NaScS<sub>2</sub> (space group R-3m), temperature: 300 / HSE06 / κ<sub>L</sub> along the highest-κ<sub>L</sub> direction (BTE, HSE06, 300 K) 7.59 W/m·K / direction-averaged LTC in the isotopically pure limit at room temperature (phonon BTE at the HSE06 level) 6.04 W/m·K / Γ<sub>4ph</sub>/Γ<sub>total</sub> of heat-carrying modes (300 K, BTE, HSE06) 15.4 % / phonon mean free path at 50% cumulative lattice thermal conductivity at room temperature (BTE, HSE06) 12.5 nm / HSE06 lattice thermal conductivity in the a direction at room temperature from the phonon BTE 7.59 W/m·K / phononic thermal conductivity κ<sub>ph</sub> parallel to the crystallographic b axis at room temperature from the BTE at the HSE06 level 7.59 W/m·K
InAlO3 (space group P63/mmc), temperature: 300, grain: 20 / HSE06 / κ<sub>L</sub> along the highest-κ<sub>L</sub> direction (BTE, HSE06, 300 K) 28.72 W/m·K / direction-averaged LTC in the isotopically pure limit at room temperature (phonon BTE at the HSE06 level) 27.34 W/m·K / Γ<sub>4ph</sub>/Γ<sub>total</sub> of heat-carrying modes (300 K, BTE, HSE06) 3.0 % / phonon mean free path at 50% cumulative lattice thermal conductivity at room temperature (BTE, HSE06) 93.5 nm / HSE06 lattice thermal conductivity in the a direction at room temperature from the phonon BTE 28.72 W/m·K / phononic thermal conductivity κ<sub>ph</sub> parallel to the crystallographic b axis at room temperature from the BTE at the HSE06 level 28.72 W/m·K